{"compound": "MgSbSeSI", "space_group": "C2/m", "method": "PET-OMat-S (machine-learned potential)", "Voigt–Reuss–Hill shear modulus [GPa]": 18.15, "Young's modulus (Voigt–Reuss–Hill average) [GPa]": 44.41, "maximum zone-centre vibrational frequency of the computational cell [1/cm]": 287.7, "mixing enthalpy with respect to C2/m MgSbSe₂I and C2/m MgSbS₂I [meV atom⁻¹]": -1.336, "Hill-averaged Poisson ratio": 0.224, "longitudinal sound velocity v_l (polycrystalline) [km s⁻¹]": 3.294}
{"compound": "K2PtCl6-type Br₆K₂Ru", "method": "SevenNet-l3i5 (machine-learned potential)", "Voigt–Reuss–Hill shear modulus [GPa]": 4.26, "Young's modulus (Voigt–Reuss–Hill average) [GPa]": 11.39, "single-crystal elastic constant C11 [GPa]": 15.51, "single-crystal elastic constant C12 [GPa]": 9.76, "single-crystal elastic constant C44 [GPa]": 5.54, "Hill-averaged Poisson ratio": 0.337}